Computed values

At the r2SCAN level, tetragonal TaPtZnO6 (P4_2nm) shows a g(EF) of 0.30 per eV per atom.

According to r2SCAN, tetragonal Rh2ZrSi2 (I4/mmm) has a g(EF) of 0.35 per eV per atom.

At the r2SCAN level, Pt6GaSn (I-42m) shows a g(EF) of 0.50 per eV per atom.

At the r2SCAN level, rhombohedral Mg17YLa (R3m) shows a g(EF) of 0.40 per eV per atom.

According to r2SCAN, orthorhombic Rh5YSb2 (Immm) has a g(EF) of 0.66 per eV per atom.

According to r2SCAN, monoclinic AlAu2Ca2 (C2/c) has a g(EF) of 0.54 per eV per atom.

According to r2SCAN, monoclinic Bi2In8Au (C2/m) has a g(EF) of 0.41 per eV per atom.

At the r2SCAN level, Ru2Si (Cm) shows a g(EF) of 0.65 per eV per atom.

According to r2SCAN, orthorhombic Sn6PdCa2 (Amm2) has a g(EF) of 0.38 per eV per atom.

According to r2SCAN, tetragonal Ga2NbHf2 (P4/mbm) has a g(EF) of 0.70 per eV per atom.

At the r2SCAN level, tetragonal PdIrBaGe2 (I-4m2) shows a g(EF) of 0.48 per eV per atom.

According to r2SCAN, hexagonal Ga2IrHf6 (P-62m) has a g(EF) of 0.97 per eV per atom.

According to r2SCAN, ThCr2Si2-type Ni2SmAs2 has a g(EF) of 0.35 per eV per atom.

According to r2SCAN, monoclinic CoPaLi2H8 (P2/m) has a g(EF) of 0.18 per eV per atom.

According to r2SCAN, tetragonal SnV2Nb (P4/mmm) has a g(EF) of 0.49 per eV per atom.

According to r2SCAN, tetragonal RuNi12Fe3 (P4/mmm) has a g(EF) of 0.69 per eV per atom.